First-principles data

crystal	case	method	remark	result
amorphous InGaZnO<sub>4</sub> generated with a cooling rate of 270 K/ps	O atom (neighbours Ga at 1.86 Å (which has 4 O), Zn at 2.06 Å (5 O), In at 2.22 Å (6 O)), melt-quench model no. 7, without defects, 1 eV smearing, energy calibration from the experimental ZnO peak position	r2SCAN with a full core hole	not checked against measurements; a learned potential made the glass	O K-edge XAS peak cross-section (1st of 3 peaks) 1.23 Mb; oxygen K-edge photoabsorption cross section at peak 2 of 3 0.84 Mb; peak absorption cross section σ<sub>peak</sub> at the oxygen K edge (3rd peak out of 3) 0.36 Mb
amorphous Ga-Zn mixed oxide with a molar Ga-to-Zn ratio of 2:1	O atom (neighbours Zn at 1.95 Å (which has 4 O), Ga at 2.02 Å (4 O), Zn at 2.05 Å (4 O), Zn at 2.12 Å (4 O); 3.97 Å from the defect) at an O vacancy (charge +2; the missing O was bonded to 3 Ga; nearest metals Ga at 2.5 Å, Ga at 3.3 Å, Zn at 3.3 Å, Zn at 3.4 Å and Ga at 3.5 Å), 1 eV broadening applied, energy calibrant: measured ZnO peak	LAK with a full core hole on r2SCAN geometries	not checked against measurements; a learned potential made the glass; includes a lasting rearrangement of the glass	O K-edge XAS peak cross-section (1st of 3 peaks) 1.54 Mb; oxygen K-edge photoabsorption cross section at peak 2 of 3 0.51 Mb; peak absorption cross section σ<sub>peak</sub> at the oxygen K edge (3rd peak out of 3) 0.46 Mb
amorphous form of Ga<sub>2</sub>O<sub>3</sub>	O atom (neighbours Ga at 1.84 Å (which has 4 O), Ga at 1.91 Å (4 O), Ga at 2.01 Å (3 O); 2.95 Å from the defect) at an O vacancy (charge 0; the missing O was bonded to 3 Ga; nearest metals Ga at 1.4 Å, Ga at 1.5 Å, Ga at 2.3 Å, Ga at 3.3 Å and Ga at 3.3 Å), 1 eV broadening applied, energy calibrant: measured ZnO peak	r2SCAN with a full core hole	not checked against measurements; a learned potential made the glass	O K-edge XAS peak cross-section (1st of 3 peaks) 1.30 Mb; oxygen K-edge photoabsorption cross section at peak 2 of 3 0.72 Mb; peak absorption cross section σ<sub>peak</sub> at the oxygen K edge (3rd peak out of 3) 0.66 Mb
amorphous In-Zn mixed oxide with a molar In-to-Zn ratio of 1:5	O atom (neighbours Zn at 1.93 Å (which has 4 O), Zn at 2.00 Å (4 O), In at 2.10 Å (5 O), Zn at 2.16 Å (5 O); 2.53 Å from the defect) at an O vacancy (charge +2; the missing O was bonded to 3 In and 2 Zn; nearest metals In at 2.5 Å, In at 2.5 Å, Zn at 2.5 Å, In at 2.6 Å and Zn at 2.7 Å), 1 eV broadening applied, energy calibrant: measured ZnO peak	LAK with a full core hole on r2SCAN geometries	not checked against measurements; a learned potential made the glass	O K-edge XAS peak cross-section (1st of 2 peaks) 1.01 Mb; oxygen K-edge photoabsorption cross section at peak 2 of 2 0.98 Mb
amorphous In-Ga mixed oxide with a molar In-to-Ga ratio of 1:1	O atom (neighbours Ga at 1.80 Å (which has 4 O), In at 2.05 Å (5 O), In at 2.21 Å (6 O)), melt-quench model no. 8, without defects, 1 eV smearing, energy calibration from the experimental ZnO peak position	LAK with a full core hole on r2SCAN geometries	not checked against measurements; a learned potential made the glass	O K-edge XAS peak cross-section (1st of 3 peaks) 0.89 Mb; oxygen K-edge photoabsorption cross section at peak 2 of 3 0.92 Mb; peak absorption cross section σ<sub>peak</sub> at the oxygen K edge (3rd peak out of 3) 0.65 Mb